Calculated properties

cubic lithium lead titanium hydride LiPbTiH$_6$ (F$\bar{4}$3m, No. 216), -1% equibiaxial strain in (001) | DFT (PBE) | crystallographic density D$_x$: 4.317 g/cc | mean distance to the closest neighbouring atom: 1.923 angstrom | minimum distance from Li to its nearest neighbors: 1.873 angstrom | longest Li–X distance (X = first-shell neighbor): 1.925 angstrom | strain perpendicular to the (001) plane: 0.674 %
trigonal tantalum niobium tungsten carbide TaNbWC$_3$ (P3m1, No. 156), -1.5% biaxial strain parallel to (0001), zero out-of-plane strain | optB86b-vdW | average DOS within approximately ±0.2 eV of the Fermi level: 0.400 states/eV per atom